First-principles data

With r²SCAN, we obtain for ordered Zr0.25Ti0.75Sb [R3] an electrons per atom (filled shells, Sb 5p) of 3.6 and a band centre from the Fermi level (filled shells, Sb 5p) of -3.49 eV.

With r²SCAN, we obtain for TaHfN [P4/nmm] a field gradient Vzz (Hf) of -23.8 ×10²¹ V/m², a field gradient's asymmetry (Hf) of 0.00, a quadrupole coupling size (Hf) of 1938 MHz, a highest NQR line (Hf) of 415 MHz, a field gradient Vzz (N) of -2.03 ×10²¹ V/m² and a field gradient's asymmetry (N) of 0.00.